## fergusonite LuNbO4 (C2/c), +1% biaxial strain in the (001) plane
DFT (PBEsol) results
calculated energy gap: 3.60 eV

## PbSn2ZnSe4 (Cm, no. 8)
r²SCAN+rVV10+SOC results
calculated energy gap: 0.78 eV

## Ir2Cu2Pd (R-3m, no. 166)
PBEsol+DMFT results
calculated energy gap: 0.00 eV

## YPt2Zn (P4/mmm, no. 123)
MS2 results
calculated energy gap: 0.00 eV